Calculations on Ti grown pseudomorphically on Fe(100) (1 ML coverage) with r2SCAN+rVV10 yield a work function of 3.88 eV, a shortest distance from the first layer to substrate Fe of 2.49 Å, a Bader charge per atom of the first layer of 0.81 e, a magnitude of the top layer's Hirshfeld spin moment per atom of 1.14 μB and a top layer's d-band centre relative to the Fermi level of 0.86 eV.
Calculations on a free-standing 0.85 nm diameter [100] nanowire of CoSi2 in Fm-3m (24 atoms per repeat, as Co8Si16) with PBEsol on rescaled r2SCAN geometries (remark: this method missed its lab check on elements' work functions) yield a work function of 4.70 eV.
With rev-vdW-DF2//r2SCAN+rVV10, we obtain for initially bare Al(111), after adsorbing 1.2 N per nm² (0.83 nm² cell) (remark: a rebuilt layer, which a real surface needn't reach; r2SCAN+rVV10 missed its lab check on level shifts) a work function of 4.13 eV and a change in work function from the unmodified surface of -0.11 eV.
With PBEsol on rescaled r2SCAN geometries, we obtain for a free-standing 0.56 nm diameter [111] nanowire of Au in Fm-3m (10 atoms per repeat) (remark: this method missed its lab check on elements' work functions; partly reconstructed from the ideal cut) a work function of 5.24 eV.